crystal	space group	theory	result
NaBrO2·3H2O	P-1	r²SCAN+rVV10	rms displacement at 298 K (Br, a) 0.198 Å; rms displacement at 298 K (Br, b) 0.225 Å; rms displacement at 298 K (Br, c) 0.167 Å; rms displacement at 298 K (O, a) 0.178 Å; rms displacement at 298 K (O, b) 0.163 Å; rms displacement at 298 K (O, c) 0.174 Å
orthorhombic bismuth tungstate	Pca21	DFT (r2SCAN)	rms displacement at 298 K (Bi, a) 0.082 Å; rms displacement at 298 K (Bi, b) 0.083 Å; rms displacement at 298 K (Bi, c) 0.086 Å; rms displacement at 298 K (W, a) 0.062 Å; rms displacement at 298 K (W, b) 0.063 Å; rms displacement at 298 K (W, c) 0.060 Å
lithium orthovanadate	Pmn21	DFT (r2SCAN)	rms displacement at 298 K (Li, a) 0.107 Å; rms displacement at 298 K (Li, b) 0.108 Å; rms displacement at 298 K (Li, c) 0.120 Å; rms displacement at 298 K (V, a) 0.073 Å; rms displacement at 298 K (V, b) 0.074 Å; rms displacement at 298 K (V, c) 0.084 Å
thallium(I) perchlorate	Pnma	DFT (r2SCAN)	rms displacement at 298 K (O, a) 0.225 Å; rms displacement at 298 K (O, b) 0.230 Å; rms displacement at 298 K (O, c) 0.224 Å
nickel chromate	Cmcm	r²SCAN+U	rms displacement at 298 K (Ni, a) 0.072 Å; rms displacement at 298 K (Ni, b) 0.074 Å; rms displacement at 298 K (Ni, c) 0.071 Å; rms displacement at 298 K (Cr, a) 0.060 Å; rms displacement at 298 K (Cr, b) 0.066 Å; rms displacement at 298 K (Cr, c) 0.073 Å
Li3GdP2	P-3m1	DFT (r2SCAN)	rms displacement at 298 K (Li, c) 0.130 Å; rms displacement at 298 K (Li, perpendicular to c) 0.122 Å; rms displacement at 298 K (Gd, c) 0.075 Å; rms displacement at 298 K (Gd, perpendicular to c) 0.077 Å; rms displacement at 298 K (P, c) 0.083 Å; rms displacement at 298 K (P, perpendicular to c) 0.079 Å
nickel tetrachloroaluminate	C2/c	r²SCAN+U+rVV10	rms displacement at 298 K (Cl, a) 0.160 Å; rms displacement at 298 K (Cl, b) 0.169 Å; rms displacement at 298 K (Cl, c) 0.141 Å
Gd2Si2O7	P-1	DFT (r2SCAN)	rms displacement at 298 K (O, a) 0.089 Å; rms displacement at 298 K (O, b) 0.086 Å; rms displacement at 298 K (O, c) 0.089 Å
Cu3VTe2S2	Cmm2	DFT (r2SCAN)	rms displacement at 298 K (Cu, a) 0.110 Å; rms displacement at 298 K (Cu, b) 0.116 Å; rms displacement at 298 K (Cu, c) 0.116 Å; rms displacement at 298 K (V, a) 0.079 Å; rms displacement at 298 K (V, b) 0.084 Å; rms displacement at 298 K (V, c) 0.085 Å
chalcopyrite In0.5Ga0.5As	-	r²SCAN+rVV10	rms displacement at 298 K (In, c) 0.107 Å; rms displacement at 298 K (In, perpendicular to c) 0.104 Å; rms displacement at 298 K (Ga, c) 0.097 Å; rms displacement at 298 K (Ga, perpendicular to c) 0.099 Å; rms displacement at 298 K (As, c) 0.093 Å; rms displacement at 298 K (As, perpendicular to c) 0.094 Å
MoSi2-type OsAl2	-	DFT (r2SCAN)	rms displacement at 298 K (Os, c) 0.054 Å; rms displacement at 298 K (Os, perpendicular to c) 0.045 Å; rms displacement at 298 K (Al, c) 0.060 Å; rms displacement at 298 K (Al, perpendicular to c) 0.065 Å
Co(HSeO3)2·2H2O	P21/c	r²SCAN+U+rVV10	rms displacement at 298 K (Se, a) 0.104 Å; rms displacement at 298 K (Se, b) 0.120 Å; rms displacement at 298 K (Se, c) 0.116 Å; rms displacement at 298 K (O, a) 0.122 Å; rms displacement at 298 K (O, b) 0.139 Å; rms displacement at 298 K (O, c) 0.151 Å